First-principles data

Task: estimate the DFT-HSE06 result for hexagonal Mg5Zn (P-6m2).
Answer: theoretical band gap 0.0 eV

Task: estimate the DFT-PBEsol result for a Ga-for-Zn substitution (site 3 of 3) in tetragonal CdZn5Te6 (P-4m2) (1 out of 10) (remark: doubtful).
Answer: substitution energy 1.0 eV

Task: estimate the DFT-PBEsol result for the (110) surface of Y2ZnIn (Fm-3m) (5.1 Å film).
Answer: density of states within about 0.2 eV of the Fermi level 1.070 states/eV per atom

Task: estimate the HSEsol result for the (001) monoclinic BaAs2P surface (C2/m) (13.5 Å thin film).
Answer: theoretical band gap 1.0 eV